Computed values

Q: What does DFT (PBEsol) give for molybdenum atoms randomly occupying silicon lattice sites in Mo1 Si2 in I4/mmm (12.2 per 100 lattice sites, or 18% of the Si sites) (remark: a cell changed shape, which a film might not allow)?
A: The typical Mo–Mo NN distance is 2.66 angstrom, the typical separation of Mo from its nearest Si neighbour is 2.55 angstrom and the typical Si–Si NN distance is 2.61 angstrom.